DFT results

Calculations on the (10-10) surface of Sc2CoAl3 (space group P63/mmc) (4.5 Å film) with HSE06 (remark: doubtful: it includes the strain energy of another functional's geometry) yield a surface energy σ of 1.6 J/m².
Calculations on the (11-20) surface of strontium platinum oxide (SrPtO3) (space group R-3) (thickness t = 11.1 Å) with PBEsol yield an electron affinity of 4.0 eV.
With r2SCAN, we obtain for the (10-10) surface of Sc4Ru3Ga (space group R-3m) (3.9 Å film) a work function of 3.1 eV.
With LDA, we obtain for the (11-20) surface of CdHgSeTe (space group R3m) (4.5 Å film) an IP of 5.5 eV.
Calculations on In on the B site in Ga2AlBN4 (space group P-42m) (sublattice concentration 1/4) with HSE06 yield a calculated largest gap near E_F of 3.738 eV and a calculated gap between the highest occupied and lowest unoccupied levels of 3.738 eV.
With r²SCAN+SOC, we obtain for the neutral Se vacancy (site 4 of 8) in a sheet of zirconium tantalum tin selenide (Zr2TaSnSe8) (36 atoms per supercell) a N(E) within ~0.4 eV of E_F of 0.201 states/eV per atom.
With r2SCAN, we obtain for aluminum gallium nitride (AlGaN2) (space group P3m1) a ΔH_f of -1.2 eV/atom.
With PET-OMat-S (machine-learned potential), we obtain for the (10-10) surface of MgCu2 intermetallic (space group P63/mmc) (thickness t = 8.5 Å) a surface energy σ of 1.2 J/m².
Calculations on S substituting for N (next to 2 Hf, 2 Nb and 2 Ti) in HfTi2NbN4 (space group Cmmm) (1 in 16) with PBEsol yield a N(E) within ~0.4 eV of E_F of 0.388 states/eV per atom.
With PBEsol, we obtain for the (101) surface of BaNiAuP (space group P4/nmm) (3.7 Å film) a calculated E_g of 0.2 eV.
With HSE06, we obtain for the (001) surface of Mg5MnPt6 (space group Immm) (12.4 Å film) a magnetization M of 0.4 μB per atom.
Calculations on the (100) surface of Ba2MgBi2 (space group Cmc21) (7.5 Å film) with HSE06 yield a calculated E_g^dir of 0.536 eV.
With HSE06, we obtain for ReSeTe (space group F-43m) a calculated E_g^dir of 1.124 eV.
With optB88-vdW, we obtain for the (100) surface of Mg4PtCu (space group I422) (6.4 Å film) (remark: doubtful: it includes the strain energy of another functional's geometry) a surface energy σ of 1.1 J/m².
Calculations on CoNiInSb (space group P21) with r2SCAN yield a calculated E_g of 0.0 eV.
With MACE-MPA-0 (machine-learned potential), we obtain for ZnGeN2 (space group I-42d) a stiffness matrix element C44 of 143.1 GPa, a Poisson's ratio (Voigt–Reuss–Hill average) of 0.265, a v_L (polycrystal) of 7.097 km s⁻¹, a transverse acoustic velocity v_T in polycrystalline form of 4.012 km s⁻¹ and a Debye temperature from elastic constants of 583.5 K.